First-principles data

formula; symmetry; case; functional; calculated E_g [eV]; experiment
HfCo3B; Pm-3m; -; BEEF-vdW; 0.00; -
Ag3VTe4; P-43m; -; PBEsol+DMFT; 0.00; -
CaMg2Bi2; P-3m1; -; SCAN0; 1.73; -
CsMgSbBr6; P312; -; DSH; 5.09; -
α-Sn; Fd-3m; +2% equibiaxial strain in (111); r²SCAN+SOC; 0.00; unstrained Sn (α, Fd-3m): band gap 0.0 eV (0 K)
Cu3TaS3Se; R3m; using the Cu3VS3Se cell parameters; GW (G0W0 from r²SCAN); 2.63; -
TiAs; P6_3/mmc; [11-20] axis strained by +4.5%, remaining dimensions unchanged; PBEsol+DMFT; 0.00; -
AuI; C2/m; -; evGW0@r²SCAN; 2.22; -
MgCdZn2Te4; P-42m; -; GW (G0W0 from HSE06); 2.58; -
ScGaAlN3; P3m1; -0.5% [1-100] uniaxial strain; hybrid DFT (HSE06); 2.51; -
ZnTe; P6422; -; DD-r²SCANH; 1.38; ZnTe (cubic, F-43m): band gap 2.2 eV (298 K)
Mn2RhB2; Cmmm; sheared by +1.5% between the [010] and [001] axes; hybrid DFT (HSE06); 0.00; -